formula  space group  system  functional  remark  result
Al7InN8  Cm, #8  niobium atom occupying an aluminum lattice site, ordered alloy, 4b site with 4 N nearest neighbors at an average distance of 1.90 Å, Δμ_Nb = -2.58 eV and Δμ_Al = -3.06 eV relative to the elemental phases  r2SCAN with HSE06 band edges  not checked against measurements  defect formation energy of the +2 charge state for EF at the valence band edge -2.98 eV; defect formation energy of the +1 charge state for EF at the valence band edge -0.28 eV; defect formation energy of the 0 charge state for EF at the valence band edge 3.21 eV; defect formation energy of the -1 charge state for EF at the valence band edge 8.05 eV; defect formation energy of the -2 charge state for EF at the valence band edge 13.14 eV; defect formation energy E^f for a mid-gap Fermi level 1.55 eV
rhombohedral Bi2Te3  R-3m  Li on Bi's site, with the pure elements as reservoirs  r2SCAN+rVV10 with HSE06 band edges  not checked against measurements  defect formation energy E^f for a mid-gap Fermi level -0.75 eV; lowest-formation-energy charge state at midgap -2 e
amorphous oxide of Ga and Zn in the atomic ratio 2:1  -  H atom (neighbours Zn at 1.64 Å (which has 3 O), Ga at 1.69 Å (4 O); nearest O at 2.31 and 2.52 Å) at an O vacancy holding one H (charge +1; as H on metal; the missing O was bonded to 2 Ga and 1 Zn; nearest metals Ga at 1.6 Å, Zn at 1.9 Å, Ga at 2.1 Å, Zn at 3.4 Å and Zn at 3.7 Å)  LAK on r2SCAN geometries  such values missed their lab check, which had only other elements; a learned potential made the glass  C_Q (e²qQ/h) of ²H 0.067 MHz; electric field gradient asymmetry parameter 0.55
H interstitial in amorphous In-Si-O (In:Si = 5:1)  -  EF at CBM, ½H2 as reference state, 155-atom structure no. 2  HSE06 (relaxed in HSE06)  a learned potential made the glass; not checked against measurements; includes a lasting rearrangement of the glass  minimum E_form over sites (q = -1, hydroxyl next to 2 trapped electrons) -0.43 eV
bixbyite In2O3  Ia-3  Ir on In's site, charge +3, spin 3/2, on the In site with 6 O at a mean 2.18 Å, about S6 symmetry, nucleus: In with 6 O at 2.11 to 2.27 Å, 3.88 Å from the atom with the most spin, mean of 6 alike  DD-PBE0 on HSE06 geometries  -  ¹¹⁵In nuclear quadrupole coupling constant -148 MHz; ∫(ρ↑ − ρ↓) dV over the atom's Voronoi cell 0.000 electrons
Ni solute at the bcc Mo Σ17(530)[001] STGB  -  occupying Mo lattice sites, 1.15 solutes per nm²  DFT (r2SCAN)  -  d_min(Ni-Mo) 2.42 Å; Bader charge of the Ni solute -0.64 e; solute-induced expansion normal to the boundary (relative to the clean boundary) -0.06 Å
exchange reaction WH3Br2(g) + AlH3(g) → WH4Br(g) + AlH2Br(g)  -  -  ωB97X-D3(BJ)  -  length of the first reactant's tungsten–bromine bond undergoing reaction 2.37 Å; Mayer bond order in reactant 1 of the W–Br bond involved in the reaction 1.20; q(W) (Hirshfeld, reactant 1) 0.35 e; reacting Al-H bond distance in reactant 2 1.59 Å; Mayer bond index for the Al-H bond that reacts in the second reactant 0.95; Hirshfeld (stockholder) charge of aluminum in the second reactant 0.49 e
gas-phase conversion of SnClI to SnI2 via protonolysis by HI with release of HCl  -  -  ωB97M-V//ωB97X-D3(BJ)  -  molar reaction enthalpy ΔrH at T = 298 K -12.2 kJ/mol; reaction Gibbs free energy (T = 100 °C, p = 1 bar) -8.6 kJ/mol; reaction Gibbs free energy (T = 200 °C, p = 1 bar) -7.5 kJ/mol; reaction Gibbs free energy (T = 300 °C, p = 1 bar) -6.4 kJ/mol; reaction Gibbs free energy (T = 400 °C, p = 1 bar) -5.2 kJ/mol
La2Si2O7 with an amorphous structure  -  reaction Si-O + HCl → Si-Cl + H-O of one molecule with one Si-O bond, single bond site chosen for a low-lying transition state (Si–O, 1.6 Å), Si attacked with 4 O bonded, O leaving with 1 Si and 2 La bonded at 95° and 116° to the bond, in the final (product) state  r2SCAN+rVV10  a learned potential made the glass; other bonds change too; the molecule falls apart with no barrier; the attacked bond doesn't fully break  r(Si_attacked–O_leaving) 1.69 Å; separation between the Si under attack and the incoming molecule's Cl 2.65 Å; distance between the attacking molecule's chlorine and the transferring hydrogen 2.49 Å; interatomic distance between the departing O and the migrating H 0.98 Å
stepwise complex formation reaction [Pt(H2O)4]²⁺ + I⁻ ⇌ [PtI(H2O)3]⁺ + H2O in aqueous medium  -  -  ωB97M-V/SMD//B3LYP-D4 with no outer waters  this method missed its lab check; the method's mean absolute error on like measurements is 9.3 log units  log K for binding at 25 °C 14.8; standard molar Gibbs energy of reaction at 25 °C -84.3 kJ/mol
CuI  F-43m, #216  pure shear stress on the (111) plane in the [1-10] direction  HSE06 on r2SCAN geometries  on a coarse k-mesh that may miss the band edges  band-gap energy at the highest point of the r2SCAN stress–strain curve 2.46 eV
amorphous oxide of Ga and Zn in the atomic ratio 1:5  -  O atom (bonded to 1 Ga and 2 Zn; 3.15 Å from the defect) at an O vacancy holding one H (charge +1; as H on metal; the missing O was bonded to 4 Zn; nearest metals Zn at 1.6 Å, Zn at 2.0 Å, Zn at 2.1 Å, Zn at 2.9 Å and Zn at 3.5 Å)  HSE06 on r2SCAN geometries  such values missed their lab check; a learned potential made the glass  ¹⁷O quadrupole coupling constant (C_Q) 5.31 MHz
zinc-blende GaP  F-43m  vacancy of Ga next to a vacancy of P, charge -2, atom: Ga with 3 P at 2.41 to 2.49 Å and 1 Ga at 2.96 Å, 2.0 Å from the defect  PBEsol ΔSCF on r2SCAN geometries  such values missed their lab check, which had only other elements; one k-point can split like atoms by about 0.3 eV  Ga 2p core-level binding energy shift from the defect-free crystal -0.65 eV
first transition state in the aqueous cleavage of the Si-H bond of Si(OSiH3)(SiH3)2-H (a cluster model of silicon's native oxide) by HF2⁻ with NH4⁺  -  3 further explicit waters, etchant at 1 mol/L, its parts already together, associative path; at this point: Si-F forms and 2 H transfers  ωB97M-V/SMD//B3LYP-D4  -  Si–H(leaving group) Wiberg bond index 0.93; intrinsic atomic orbital partial charge on the central silicon atom 0.65 e; IAO partial charge of the leaving hydrogen atom -0.14 e; Wiberg bond index of the forming Si–F bond 0.09
a-In–Ga–Zn–O with cation ratio In:Ga:Zn = 5:1:6  -  O atom (bonded to 1 In and 3 Zn; 2.86 Å from the defect) at an O vacancy (charge 0; the missing O was bonded to 2 In and 2 Zn; nearest metals In at 1.7 Å, Zn at 1.7 Å, In at 2.4 Å, Zn at 2.7 Å and Zn at 3.1 Å)  DFT (r2SCAN)  such values missed their lab check; a learned potential made the glass; the sign means little, as η is near 1  ¹⁷O quadrupole coupling constant (C_Q) 2.94 MHz; electric field gradient asymmetry parameter 0.94
monoclinic HfO2(010) between Pt(111) electrodes  -  O atom (bonded to 4 Hf at 2.08 to 2.30 Å; 3.8 Å from the defect's centre; 4.1 Å into the monoclinic HfO2(010) from the electrode's outer plane) at interstitial N (1.2 Å outside the electrode's outer plane) in a stack  PBEsol ΔSCF on r2SCAN geometries  atoms' shifts narrowly missed their lab check; one small model of the interface; the oxide's binding energies are probably too high  Fermi-level-referenced O 1s binding energy (calibrated with one measured line) 530.57 eV